* HfSiO₄ (Cmmm): r2SCAN meta-GGA calculated smallest direct gap 2.423 eV
* TiMoN2 (R-3m): SevenNet-0 (machine-learned potential) (remark: without LO-TO splitting) highest zone-center phonon frequency 590 cm⁻¹